* Na₃LaS₃ [Pm3̄m, cubic]: r²SCAN+rVV10 theoretical direct gap E_g^dir 2.05 eV
* K₂Cu₂HfS₄ [P4₂/mcm, tetragonal]: GGA-PBE formation energy -1.07 eV atom⁻¹
* Ti₂NSe [P6₃/mmc, hexagonal]: GGA-PBE shear modulus 106 GPa, Young's modulus E 261 GPa
* CoNbF₆ [Fm3̄m, cubic]: GGA-PBE magnetization M 0.25 Bohr magnetons per atom
* SOCl2 [Pnma]: r²SCAN+D4 magnetization M 0.00 Bohr magnetons per atom
* MnNpF₇ [Imma, orthorhombic]: r²SCAN+U formation energy -3.37 eV atom⁻¹
* Na₂CrH₂F₈ [C2/m, monoclinic]: r²SCAN+U density ρ 2.97 g/cc, E_compound − E_competing phases -16 meV/atom
* K₂EuIO₆ [Fm3̄m, cubic]: r²SCAN (remark: the magnetic order is undecided) site magnetic moment (max.) 5.93 Bohr magnetons, J_s 0.48 T, energy gain of the FM state over the most stable alternative spin configuration 1 meV per magnetic atom